dissociation of adsorbed N₂H₄ into adsorbed NH₂NH and H on CH₂CHCH₂-precovered Mo(321) (2.7 CH₂CHCH₂ per nm²), A = 1.11 nm² by r2SCAN+rVV10//rev-vdW-DF2 (remark: the same calculation in rev-vdW-DF2 missed its lab check on clean surfaces' barriers) -> reverse activation barrier from the separately adsorbed products 1.52 eV, energy of the transition state less that on the clean surface, both relative to the gas 0.41 eV
quartz (SiO₂) (space group P3₂21, No. 154), Mg_Si-As_Si complex, lowest-energy structure taken separately for each charge by HSE06 hybrid DFT (remark: not checked against measurements) -> transition level above valence band (0/-1) 2.17 eV, pressure coefficient of the transition level's height above the valence band (0/-1) -55 meV/GPa, pressure coefficient of the transition level's depth below the conduction band (0/-1) 160 meV/GPa
zinc-blende BN, interstitial Ni (Niᵢ) diffusion, path: the lowest for long-range travel, charge +2 by r2SCAN meta-GGA (remark: a rival form or path lies close; not checked against measurements) -> lowest principal value of the saddle's elastic dipole less the ground state's orientation average (positive if it expands the crystal) -13.6 eV, middle principal value of the saddle's elastic dipole less the ground state's orientation average (positive if it expands the crystal) 6.9 eV, highest principal value of the saddle's elastic dipole less the ground state's orientation average (positive if it expands the crystal) 19.0 eV
wurtzite AlN (space group P6₃mc, No. 186), Al_N defect, total magnetization (μB): 2 for q = 0, 1 for q = -1 by HSE06 hybrid DFT -> mass-weighted displacement ΔQ between the charge states (0/-1) 1.51 amu^½ Å, largest displacement of an atom between the charge states (0/-1) 0.12 Å
amorphous Al₂O₃ sandwiched between W(110) electrodes with 6.2 additional O atoms/nm², W atom (bonded to 1 O at 2.03 Å, 8 W at 2.58 to 3.26 Å and 1 Al at 3.22 Å; 2.1 Å from the defect's centre; in the electrode's outer plane) at an O vacancy (1.4 Å outside the electrode's outer plane) in a stack by PBEsol ΔSCF on r2SCAN geometries (remark: atoms' shifts narrowly missed their lab check; one small model of the interface; the stack has a lower, rebuilt form) -> core-level W 4f binding-energy shift (relative to the same atom without the defect) -0.32 eV, initial-state part of the W 4f shift (relative to the same atom without the defect) -0.37 eV, final-state (screening) part of the W 4f shift (relative to the same atom without the defect) 0.05 eV
monoclinic ZrO₂ (space group P2₁/c, No. 14), V_O-Sr_Zr complex, charge -1, spin 1/2, on the O site with 3 Zr at a mean 2.09 Å, about C1 symmetry, nucleus: Zr with 7 O at 2.04 to 2.29 Å, 3.53 Å from the atom with the most spin by r2SCAN on HSE06 geometries (remark: not checked against measurements) -> quadrupole coupling eQVzz/h of ⁹¹Zr -22.4 MHz
2H-WS₂ (space group P6₃/mmc, No. 194), Hᵢ-Cl_S complex, 2H polytype, at the measured lattice, charge 0, Cs symmetry, local vibrational mode: the 2nd highest of 6, a bend or wag of H across its bonds to W and Cl by r2SCAN meta-GGA -> harmonic wavenumber 786 cm-1, harmonic wavenumber (D in place of the defect's H) 569 cm-1
cubic CaF₂, Snᵢ defect, lowest-energy structure on the migration pathway by HSE06 hybrid DFT (remark: depends on the cell's size; a rival form or path lies close; not checked against measurements) -> relaxation volume (charge +2, Fermi level at the valence band top) 31.0 Å³, relaxation volume (charge +2, Fermi level at the conduction band bottom) 55.3 Å³
4H-SiC, O_C-Ge_Si complex, 4H polytype, charge +1, spin 1/2, on the hexagonal site of C and the quasi-cubic site of Si, about Cs symmetry, nucleus: O with 3 Si at 1.83 to 1.85 Å, part of the defect, 2.56 Å from the atom with the most spin by r2SCAN on HSE06 geometries (remark: in a test radical the isotropic part was over 25% off the all-electron value) -> isotropic ¹⁷O hyperfine coupling a -189 MHz, axial ¹⁷O hyperfine coupling b (A∥ = a + 2b) -12.4 MHz
O dangling bond (backed by two Hf) with F in place of the O near the interface of amorphous HfO2 on monolayer WS2, 1.4 Å into the a-HfO₂ from interface 2 by r2SCAN+rVV10 (remark: one site in one model; not checked against measurements) -> passivation reaction energy (negative if exothermic) exchanging atoms with F2 molecules and O2 molecules (Fermi level at mid-gap of monolayer WS2) -2.34 eV
m-HfO₂, Hᵢ-In_Hf complex, charge +1, spin 1/2, about C1 symmetry, nucleus: Hf with 7 O at 2.07 to 2.20 Å, 2.07 Å from the atom with the most spin by r2SCAN on HSE06 geometries -> net spin on the atom (in its Voronoi cell) -0.016 electrons
the first transition state in the aqueous cleavage of the Si-C bond of SiF3-CH2CH2SiH3 (a cluster model of SiC or SiCO) by F⁻, 3 further explicit waters, etchant at 1 mol/L, associative path; at this point: Si-F forms and Si-O forms by B3LYP-D4/C-PCM -> Si-C distance (bond to the leaving group) 1.864 Å, magnitude of the imaginary frequency 88 cm-1
freestanding GaN thin film with (100) surfaces and 8 cation layers derived from the Fm-3m rocksalt structure, 3 adsorbed H₂O per face in a 2×2 cell (36 Å²) by r2SCAN+rVV10 (remark: not checked against measurements; it may have no barrier to the lower form; only metastable) -> mean bond length of O bound to 4 cations (at the surface) 2.09 Å, mean Bader charge of O bound to 4 cations (at the surface) -1.34 e, mean bond length of OH bound to 1 cation (at the surface) 1.84 Å, mean Bader charge of OH bound to 1 cation (at the surface) -0.67 e
amorphous Ga2O3, O atom (bonded to 3 Ga; to 4 Ga without the defect; 3.62 Å from the defect) at an O vacancy (charge +2; the missing O was bonded to 2 Ga; nearest metals Ga at 2.5 Å, Ga at 2.9 Å, Ga at 3.2 Å, Ga at 3.4 Å and Ga at 3.6 Å) by LAK on r2SCAN geometries (remark: such values missed their lab check; a learned potential made the glass; includes a lasting rearrangement of the glass) -> quadrupole coupling C_Q of ¹⁷O 6.15 MHz
the aqueous cleavage of the Si-N bond of Si(NHSiH3)(NH2)2-NH2 (a cluster model of silicon nitride) by water (helped by H3PO4), 3 further explicit waters, etchant at 1 mol/L, associative path by r2SCAN-D4/SMD//B3LYP-D4 (remark: this method missed its lab check) -> Gibbs energy of the second transition state relative to the separated reactants (2 H transfers, 25 °C) -30.6 kJ/mol, Gibbs energy of the third intermediate relative to the separated reactants (adduct, 25 °C) -71.4 kJ/mol
a-InGaZnO (In:Ga:Zn = 3:1:1), Ga atom (bonded to 5 O; 3.22 Å from the defect) at an O vacancy with one H 2.7 Å away (charge -1; as H on metal; the missing O was bonded to 2 In and 1 Ga; the metals nearest to the vacant site are In at 1.5 Å, Ga at 1.7 Å, In at 2.9 Å, Zn at 3.2 Å and In at 3.3 Å) by r2SCAN meta-GGA (remark: such values missed their lab check; a learned potential made the glass; metals trap two of the electrons, and in HSE06 such forms are almost never as stable as charge +1; includes a lasting rearrangement of the glass) -> quadrupole coupling C_Q of ⁷¹Ga -15.8 MHz, field-gradient asymmetry η 0.26